Calculated properties

* H_i in amorphous InGaZnO₄ with a low mass density of 4.75 g/cm³: r²SCAN (remark: a learned potential made the glass; not checked against measurements; leaves out levels buried in the valence band; some of its traps are shallow in r2SCAN, and may ionise in a larger cell) standard deviation over sites of the filled Kohn-Sham defect level (charge -1, as a hydroxyl beside two trapped electrons) 0.33 eV